First-principles data

* GaIn2NSb2 (space group P3m1, trigonal), (11-20) slab, 4.1 Å film: HSE (remark: doubtful: this k-mesh is coarse for a metal) valence band maximum below the vacuum level 5.53 eV
* rubidium hydrosulfide (RbHS) (space group P21/m, monoclinic), (010) slab, 20.2 Å film: GGA-PBEsol valence band maximum below the vacuum level 4.72 eV